Calculated properties

LDA on r2SCAN+rVV10 geometries run on 180° DW on (010) in o-ZrO₂ (Pca21), with the tetragonal pattern reversed and the polar layers in register, which is locally Pbca, strained across the polar axis by -3% along a and 0% along b (remark: not checked against measurements) finished: domain wall formation energy per unit area = -36 mJ/m², coherent domain-wall motion barrier per step, with O kept in its cation tetrahedron = 275.4 mJ/m²